{"compound": "diffusion of the pair of substitutional Sn and a vacancy on Si sites along the (113) twin boundary in C54 TiSi2", "system": "with a the shortest axis and c the longest", "method": "RPBE", "remark": "not checked against measurements", "E_seg relative to the same defect in bulk TiSi2 (negative = bound) [eV]": -2.50}